Q: What does HSE06 hybrid DFT give for Sc on Hf's site next to W on Hf's site in HfZrO4 (Pc) (an ordered alloy) (remark: some electrons of Sc_Hf–W_Hf(-4) may be the host's own)?
A: The transition level above valence band (-2/-4) is 5.13 eV and the transition level below conduction band (-2/-4) is 0.46 eV.

Task: estimate the HSE06 hybrid DFT result for substitutional gold adjacent to interstitial silicon in Si-I (remark: Au_Si–Si_i(+1) has rearranged away from the named sites).
Answer: transition level above valence band (+1/-1) 0.94 eV and transition level below conduction band (+1/-1) 0.20 eV

Q: What does r2SCAN meta-GGA give for Zn on Al's site next to Zn on Al's site in wurtzite AlN (P63mc)?
A: The transition level above valence band (+1/0) is -0.08 eV, the transition level above valence band (0/-1) is 0.46 eV and the transition level above valence band (-1/-2) is 1.47 eV.

Q: What does PBE0 give for fluorine incorporated on the oxygen sublattice adjacent to antimony incorporated on the germanium sublattice in argutite (GeO2)?
A: The transition level above valence band (+2/0) is 3.72 eV.

Q: What does r²SCAN with HSE06 band edges give for a missing selenium atom in AgCuHgSiSe4 (I-4, No. 82)?
A: The transition level above valence band (+2/0) is 0.14 eV and the transition level below conduction band (+2/0) is 0.71 eV.

Q: What does r²SCAN+rVV10 with HSE06 band edges give for a hydrogen interstitial in Sr3Te2S (I4/mmm, No. 139)?
A: The transition level above valence band (+1/-1) is 1.36 eV and the transition level below conduction band (+1/-1) is 1.14 eV.

Q: What does HSE06 hybrid DFT give for Al on Sn's site in orthorhombic SrSnO3 (Pnma)?
A: The transition level above valence band (+2/+1) is 0.28 eV, the transition level below conduction band (+2/+1) is 3.25 eV, the transition level above valence band (+1/-1) is 0.94 eV and the transition level below conduction band (+1/-1) is 2.59 eV.

Q: What does HSE06 hybrid DFT give for fluorine incorporated on the selenium sublattice in Sc2Se3 (Fddd, No. 70) (32h site at (0.12, 0.37, 0.21)) (remark: further charges may be stable)?
A: The transition level above valence band (+1/0) is 1.44 eV and the transition level below conduction band (+1/0) is 0.02 eV.